DFT results

a-WO<sub>3</sub> (4.1 OH/nm², model of W native oxide) vs. a-SiO<sub>2</sub> (4.1 OH/nm²), initial uptake of (benzene)(1,3-cyclohexadiene)ruthenium with no inhibitor, precursor partial pressure 10 Pa
functional: transition-state theory on rev-vdW-DF2//r2SCAN+rVV10 (no better than guessing on published processes)
remark: this method missed its lab check on sticking probabilities; first steps on ideal surfaces, not a film's selectivity; one patch of a glass that a learned potential made; the limits are for a further step that takes 1 s or no time; the slab has a lower form; this approach missed its lab check on selectivity; uptake on SiO2 may be too low; uptake on oxidised W may be too low
lower limit of log10 of the uptake rate on oxidised W over that on SiO2 (150 °C): -7.2
lower limit of log10 of the uptake rate on oxidised W over that on SiO2 (250 °C): -8.5
lower limit of log10 of the uptake rate on oxidised W over that on SiO2 (350 °C): -9.0
upper limit of log10 of the uptake rate on oxidised W over that on SiO2 (150 °C): 6.0
upper limit of log10 of the uptake rate on oxidised W over that on SiO2 (250 °C): 7.9
upper limit of log10 of the uptake rate on oxidised W over that on SiO2 (350 °C): 9.0